First-principles data

When hcp Au (+0.5% uniaxial strain along [11-20]) is calculated with OFR2 (remark: doubtful: the k-mesh, or the interpolation on it, may be too coarse), the strain energy is 0.187 meV/atom and the stress along the uniaxial loading direction (positive for tension) is 0.691 GPa.

When Al1 F6 Sc1 (space group Fm-3m) is calculated with DD-RSH-CAM, the calculated Eg^dir is 14.76 eV.

When SnSi3GeO9 (space group C2) is calculated with PBEsol, the G_VRH is 59.17 GPa, the E_Hill is 150.7 GPa, the highest Γ-point phonon frequency of the simulation cell is 1069 cm⁻¹, the enthalpy of mixing ΔH_mix from the C2 end members SnGe4O9 and SnSi4O9 is -17.77 meV/atom, the VRH Poisson's ratio is 0.274 and the isotropic aggregate VP is 6.666 km s⁻¹.

We ran SevenNet-l3i5+D3(BJ) (machine-learned potential) on Ba1 Cd2 La4 O10 Sr1 (space group I422) and found that its C44 is 5.15 GPa and its VRH Poisson's ratio is 0.393.